When the reaction Cl(surface) + HF(g) → F(surface) + HCl(g) on Si(111), with one Cl on each top Si atom, after replacing 7.8 Cl per nm² by F (1.15 nm² cell) is calculated with rev-vdW-DF2//r²SCAN+rVV10 (remark: r2SCAN+rVV10 missed its lab check on metals), the mean energy change of the reaction on going from zero to this coverage is -0.12 eV and the mean energy change of the reaction on going from 5.2 nm⁻² to this coverage is -0.11 eV.

We ran rev-vdW-DF2//r²SCAN+rVV10 on the reaction S(g) → S(surface) on initially bare Al(110), after adsorbing 8.9 S per nm² (0.90 nm² cell) (remark: r2SCAN+rVV10 missed its lab check; a rebuilt layer, which a real surface needn't reach) and found that its mean energy change of the reaction on going from zero to this coverage is -5.05 eV.

We ran r²SCAN+rVV10 on the reaction HI(g) → I(surface) + 1/2 H2(g) on I-covered Cu(110) at a coverage of 1.4 I atoms/nm², starting from the clean surface (0.72 nm² slab cell) (remark: this method missed its lab check) and found that its mean energy change of the reaction on going from zero to this coverage is -2.22 eV.

When the reaction HF(g) → HF(surface, split or whole) on fluorinated α-Al2O3 (0001) surface with 15.3 bridging F/nm², after uptake of 0.7 HF/nm² (1.37 nm² slab cell) is calculated with RPBE//r²SCAN+rVV10 (remark: not checked against measurements), the mean energy change of the reaction on going from zero to this coverage is 0.04 eV.

When the reaction O(surface) + F2(g) → 2 F(surface) + 1/2 O2(g) on fluorinated In2O3(111) (bixbyite), 3.4 bridging F per nm², after replacing each of 2.3 O per nm² with 2 F (1.78 nm² slab cell) is calculated with r²SCAN+rVV10 (remark: not checked against measurements; a rebuilt layer, which a real surface needn't reach), the mean energy change of the reaction on going from zero to this coverage is -4.70 eV.

When the reaction O(surface) + Cl2(g) → 2 Cl(surface) + 1/2 O2(g) on initially bare wurtzite ZnO(10-10), after replacing 4.5 O per nm² by 2 Cl each (1.34 nm² cell) is calculated with r²SCAN+rVV10 (remark: not checked against measurements; a rebuilt layer, which a real surface needn't reach), the mean energy change of the reaction on going from zero to this coverage is -1.81 eV.

We ran rev-vdW-DF2//r²SCAN+rVV10 on the reaction O(g) → O(surface) on MoS2 nanosheet one layer thick, carrying 5.7 O adatoms per square nanometre (1.40 nm² slab cell) (remark: not checked against measurements; a rebuilt layer, which a real surface needn't reach) and found that its mean energy change of the reaction on going from zero to this coverage is -4.13 eV.

We ran rev-vdW-DF2//r²SCAN+rVV10 on the reaction OH(surface) + 1/2 Cl2(g) → Cl(surface) + 1/2 O2(g) + 1/2 H2(g) on hydroxylated anatase TiO2(001) (4.7 terminal OH nm⁻²) after exchange of 3.1 OH nm⁻² for Cl (1.28 nm² slab cell) (remark: not checked against measurements) and found that its mean energy change of the reaction on going from zero to this coverage is 1.54 eV.

We ran rev-vdW-DF2//r²SCAN+rVV10 on the reaction HF(g) → HF(surface, split or whole) on hydroxylated monoclinic ZrO2(-111), with 4.5 bridging OH per nm², after adsorbing 4.5 HF per nm² (1.33 nm² cell) (remark: not checked against measurements; a rebuilt layer, which a real surface needn't reach) and found that its mean energy change of the reaction on going from zero to this coverage is -1.58 eV and its mean energy change of the reaction on going from 3.0 nm⁻² to this coverage is -1.50 eV.

We ran r²SCAN+rVV10 on the reaction HCl(g) → HCl(surface, split or whole) on initially bare MgO(100) surface at HCl coverage of 11.4 nm⁻² (1.41 nm² slab cell) (remark: not checked against measurements; a rebuilt layer, which a real surface needn't reach) and found that its mean energy change of the reaction on going from zero to this coverage is -1.25 eV and its mean energy change of the reaction on going from 8.5 nm⁻² to this coverage is -1.07 eV.

We ran RPA@PBEsol//r²SCAN+rVV10 on the reaction 1/2 Br2(g) → Br(surface) on initially bare Si0.5Ge0.5(100), with buckled dimers (p(2×2)), after adsorbing 13.1 Br per nm² (1.23 nm² slab cell) (remark: r2SCAN+rVV10 missed its lab check on metals; a rebuilt layer, which a real surface needn't reach; one random arrangement of the alloy) and found that its mean energy change of the reaction on going from zero to this coverage is -1.50 eV.

When the reaction 1/2 Cl2(g) → Cl(surface) on Ru(0001) precovered with 1/4 ML O in hcp hollow sites (2×2) after adsorption of 11.9 Cl atoms per nm² (1.01 nm² slab cell) is calculated with rev-vdW-DF2//r²SCAN+rVV10 (remark: r2SCAN+rVV10 missed its lab check; a rebuilt layer, which a real surface needn't reach), the mean energy change of the reaction on going from zero to this coverage is -1.26 eV and the mean energy change of the reaction on going from 7.9 nm⁻² to this coverage is -0.02 eV.

We ran r²SCAN+rVV10 on the reaction Cl(g) → Cl(surface) on initially clean Ge(100)-p(2×2) with buckled dimers after adsorption of 1.6 Cl atoms per nm² (1.28 nm² slab cell) (remark: this method missed its lab check on metals) and found that its mean energy change of the reaction on going from zero to this coverage is -3.58 eV.

When the reaction HF(g) → F(surface) + 1/2 H2(g) on NiSi(010) (Pnma, b < a and b < c) with 10.6 F atoms per nm² adsorbed on the clean surface (1.13 nm² slab cell) is calculated with rev-vdW-DF2//r²SCAN+rVV10 (remark: not checked against measurements; a rebuilt layer, which a real surface needn't reach; the starting surface has a lower form), the mean energy change of the reaction on going from zero to this coverage is -1.27 eV.

We ran r²SCAN+rVV10 on the reaction HCl(g) → HCl(surface, split or whole) on α-cristobalite SiO2(101) with 4.9 single silanols per nm², after adsorbing 3.7 HCl per nm² (1.63 nm² cell) (remark: not checked against measurements) and found that its mean energy change of the reaction on going from zero to this coverage is -0.54 eV and its mean energy change of the reaction on going from 2.5 nm⁻² to this coverage is -0.54 eV.

We ran r²SCAN+rVV10 on the reaction HBr(g) → HBr(surface, split or whole) on (-111) surface of monoclinic HfO2, bare at first, then loaded with 5.3 HBr per nm² (1.31 nm² slab cell) (remark: not checked against measurements; a rebuilt layer, which a real surface needn't reach) and found that its mean energy change of the reaction on going from zero to this coverage is -1.71 eV and its mean energy change of the reaction on going from 3.1 nm⁻² to this coverage is -1.20 eV.